Calculated properties

crystal  symmetry  theory  remark  result
Sr$_{3}$Ca$_{3}$As$_{4}$P$_{2}$  P-62m  r2SCAN+rVV10 and r2SCAN  signs depend on the cell's orientation  d$_{11}$ -2.8 pC/N
Y6Al2SiS14  P3  r²SCAN  signs depend on the cell's orientation  d$_{11}$ -0.2 pC/N; d$_{14}$ -0.2 pC/N; d$_{15}$ -3.9 pC/N; d$_{22}$ -0.7 pC/N; d$_{31}$ -20.5 pC/N; d$_{33}$ 53.8 pC/N
NH4V(NH3)O(PO4)  P21  r2SCAN+U+rVV10 and HSE06  signs depend on the cell's orientation  d$_{14}$ 7.0 pC/N; d$_{16}$ -7.6 pC/N; d$_{21}$ -3.9 pC/N; d$_{22}$ -0.2 pC/N; d$_{23}$ 0.2 pC/N; d$_{25}$ 0.5 pC/N
ordered Ba$_{0.5}$Sr$_{0.5}$CuO$_{2}$  Amm2  r2SCAN and HSE06  signs depend on the cell's orientation  d$_{15}$ 2.5 pC/N; d$_{24}$ -31.0 pC/N; d$_{31}$ -0.8 pC/N; d$_{32}$ 2.0 pC/N; d$_{33}$ -1.3 pC/N
NH$_{4}$In(C$_{2}$O$_{4}$)$_{2}$·2H$_{2}$O  P6$_{2}$22  r2SCAN+rVV10 and r2SCAN  signs depend on the cell's orientation  d$_{14}$ 4.2 pC/N
ordered ZrSe$_{1.5}$S$_{1.5}$  Pm  r2SCAN+rVV10 and r2SCAN  signs depend on the cell's orientation  d$_{11}$ 2.1 pC/N; d$_{12}$ -0.1 pC/N; d$_{13}$ -0.7 pC/N; d$_{15}$ 2.2 pC/N; d$_{24}$ 2.4 pC/N; d$_{26}$ -0.2 pC/N
C$_{2}$H$_{14}$Mn$_{2}$N$_{2}$O$_{10}$P$_{2}$  P1  r2SCAN+U+rVV10 and HSE06  signs depend on the cell's orientation  d$_{31}$ -1.6 pC/N; d$_{32}$ 0.8 pC/N; d$_{33}$ 1.2 pC/N; d$_{34}$ -0.1 pC/N; d$_{35}$ -5.9 pC/N; d$_{36}$ -0.5 pC/N
NiCoP$_{2}$O$_{7}$  C2  r2SCAN+U and HSE06  signs depend on the cell's orientation  d$_{34}$ -3.1 pC/N; d$_{36}$ -18.7 pC/N
Sr$_{6}$AlMo$_{3}$O$_{14}$  C2  r2SCAN+U and HSE06  signs depend on the cell's orientation  d$_{14}$ 1.9 pC/N; d$_{16}$ 0.5 pC/N; d$_{21}$ -0.1 pC/N; d$_{22}$ -0.7 pC/N; d$_{23}$ 0.0 pC/N; d$_{25}$ 0.4 pC/N
Mg$_{2}$ZrSnO$_{6}$  R3  r²SCAN  signs depend on the cell's orientation  d$_{11}$ -0.1 pC/N; d$_{14}$ -0.1 pC/N; d$_{15}$ 3.4 pC/N; d$_{22}$ 1.6 pC/N; d$_{31}$ -0.8 pC/N; d$_{33}$ -1.6 pC/N
KCd(CO$_{3}$)F  P-6c2  r²SCAN  signs depend on the cell's orientation  d$_{22}$ -3.9 pC/N
Y$_{3}$CoO$_{6}$  Cmc2$_{1}$  r2SCAN+U and HSE06  signs depend on the cell's orientation  d$_{15}$ 11.6 pC/N; d$_{24}$ -1.6 pC/N; d$_{31}$ -0.4 pC/N; d$_{32}$ -1.9 pC/N; d$_{33}$ 0.6 pC/N